Simulation summary

We ran DFT (LDA) on rhombohedral Sr3Bi2O8 (space group R-3m) and found that its mean atomic volume is 16.1 Å³ per atom. When chalcopyrite zinc tin antimonide (+3.6% biaxial strain in the (001) plane) is calculated with optPBE-vdW, the lowest zone-center optical phonon frequency (negative if imaginary) is 43.01 cm-1. When Fe2SiGe (space group P4/mmm) is calculated with PET-OMat-S (machine-learned potential), the formation enthalpy is -0.20 eV atom⁻¹. We ran rVV10 on monoclinic CaClI (space group C2/m) (-1.5% uniaxial strain along [001]) and found that its total energy per atom referenced to zero strain is 0.748 meV atom⁻¹ and its uniaxial stress (tension positive) is -0.470 GPa. When rhombohedral BiAlF6 (space group R-3) (at 12 GPa) is calculated with DFT-r2SCAN (remark: without LO-TO splitting), the highest-frequency Γ mode without LO–TO splitting is 637 cm-1. We ran PET-OMAD-S (machine-learned potential) on titania(B) (space group C2/m) (+1.5% uniaxial strain along [001], other dimensions held) and found that its total energy per atom referenced to zero strain is 2.291 meV atom⁻¹ and its uniaxial stress (tension positive) is 4.040 GPa. When monoclinic KAgCdSe2 (space group P2/c) is calculated with PET-MAD-S 1.6+D3(BJ) (machine-learned potential), the formation enthalpy is -0.78 eV atom⁻¹. When rhombohedral ordered MgSe0.5Te0.5 (space group R-3m) is calculated with PET-MAD-S 1.6 (machine-learned potential), the lowest zone-center optical phonon frequency (negative if imaginary) is 81.24 cm-1. When Y3SiC (space group Pm-3m) is calculated with DFT (LDA), the mean density of states in a window of roughly ±0.2 eV centred on E_F is 0.392 states/eV per atom. We ran PET-OMat-S (machine-learned potential) on NaAgZnSiTe4 (space group I-4) and found that its mean atomic volume is 32.3 Å³ per atom. We ran DFT-HSE06 on monoclinic KLi5F6 (space group C2/m) (remark: doubtful) and found that its hole conductivity effective mass (directional harmonic mean) is 4.065 m0. We ran DFT-HSE06 on monoclinic KAgZn3SO3 (space group Cm) and found that its formation enthalpy is -1.06 eV atom⁻¹. When monoclinic Sn3S2BrCl (space group Cm) is calculated with DFT (LDA) (remark: doubtful: it relaxed to a cell whose proportions differ from the given one's by over 8%; without LO-TO splitting), the highest-frequency Γ mode without LO–TO splitting is 239 cm-1. We ran DFT (LDA) on monoclinic CsRbHfBr4I2 (space group Cm) (remark: doubtful) and found that its electron band mass is 1.31 m0. When monoclinic Ba2HgO2Br2 (space group C2/m) is calculated with mBEEF, the mean atomic volume is 27.6 Å³ per atom. We ran DFT-r2SCAN on rhombohedral Rb2YGaBr6 (space group R-3) (remark: without LO-TO splitting) and found that its highest-frequency Γ mode without LO–TO splitting is 182 cm-1.